{"compound": "HfGeZrTiO8", "space_group": "#82", "method": "SevenNet-0+D3(BJ) (machine-learned potential)", "atomic volume [Å³ per atom]": 10.6}
{"compound": "α-quartz GeO2", "space_group": "#154", "system": "(0001) facet, film 7.6 angstroms in thickness", "method": "PBE0@PBE", "computed direct band gap [eV]": 5.243, "lab value": "bulk GeO2 (hexagonal, quartz type, P3121): band gap 6.6 eV"}
{"compound": "K2Sb2HfS6", "space_group": "#147", "method": "PBEsol", "cell length a [Å]": 6.762, "c lattice constant [Å]": 7.316}
{"compound": "Al4As3Sb", "space_group": "Cm", "system": "Si substituting for Al (site 4 of 4), under +1.2% of biaxial strain in the (10-10) plane (on the ordered crystal's own axes), 1 in 16", "method": "PBEsol", "remark": "doubtful", "net spin magnetic moment per cell [μB]": 0.218, "max. atomic spin moment m_s [μB]": 0.030}
{"compound": "C49 HfSi2", "system": "(001) facet, film 9.1 angstroms in thickness", "method": "BLYP", "DOS within ~0.2 eV of E_F [states/eV per atom]": 0.357}
{"compound": "ZnSiN2", "space_group": "#156", "system": "(11-20) facet, film 6.1 angstroms in thickness", "method": "PBEsol+D3(BJ)", "IP [eV]": 5.45}
{"compound": "magnesium hafnium oxide MgHfO3", "space_group": "#148", "method": "HSEsol", "computed electronic band gap [eV]": 6.65}
{"compound": "Pt-Pd compound PtPd2", "space_group": "#139", "system": "(001) facet, film 5.9 angstroms in thickness", "method": "WC", "remark": "doubtful: it includes the strain energy of another functional's geometry", "surface energy [J m-2]": 1.93}
{"compound": "InN", "space_group": "F-43m", "method": "r2SCAN", "Voigt–Reuss–Hill shear modulus [GPa]": 54.79, "polycrystalline Young's modulus (Hill) [GPa]": 145.4, "elastic stiffness coefficient c11 [GPa]": 178.4, "elastic stiffness coefficient c12 [GPa]": 120.5, "elastic stiffness coefficient c44 [GPa]": 83.77, "VRH Poisson's ratio": 0.327}
{"compound": "Mg2SnSiN4", "space_group": "I-4", "system": "(100) surface, 9.4 Å film", "method": "PBEsol", "surface energy [J m-2]": 2.89}
{"compound": "InAlAsSb", "space_group": "#160", "method": "PBE", "cell length a [Å]": 3.934, "c lattice constant [Å]": 21.38, "theoretical density [g/cm3]": 5.883, "mean NN distance [Å]": 2.768, "minimum interatomic distance [Å]": 2.602}
{"compound": "Nb2CO", "space_group": "#166", "method": "PBE", "lowest optical phonon frequency at Γ (imaginary shown as negative) [cm-1]": 185.2}